Simulation summary

AlZnCu4 (space group C2/m, #12), (100) in-plane biaxial strain of +1.5%, no out-of-plane cell relaxation
functional: r2SCAN
remark: doubtful: it relaxed to a cell whose proportions differ from the given one's by over 8%
DOS within ~0.2 eV of EF: 0.256 states/eV per atom
strain energy: 5.024 meV atom⁻¹
mean biaxial stress (tension positive): 4.255 GPa

TiZrSi (space group I4/mmm, #139), (001) in-plane biaxial strain of +2.4%, no out-of-plane cell relaxation
functional: v2-sregTM
DOS within ~0.2 eV of EF: 1.071 states/eV per atom

PbLiSb (space group F-43m, #216)
functional: LDA
lowest zone-center optical phonon frequency (negative if imaginary): 108.5 cm^-1

PdPtNi2 (space group P4/mmm, #123)
functional: r²SCAN+rVV10
DOS within ~0.2 eV of EF: 1.147 states/eV per atom
average vF: 3.261 10⁵ m/s
spin polarization near EF: -69.39 %
maximum site-projected spin moment: 0.912 μ_B

LiZn9 (space group P4/mmm, #123)
functional: PBEsol
lowest zone-center optical phonon frequency (negative if imaginary): 24.15 cm^-1

rubidium hexabromotitanate(IV) (space group Fm-3m, #225)
functional: r2SCAN
static k value: 8

In2GaZnAu4Eu2 (space group C222, #21)
functional: HSE06
V/N: 23 A^3/atom

BaY4Ca (space group P4/mmm)
functional: HSEsol
calculated VBM–CBM gap: 0.0 eV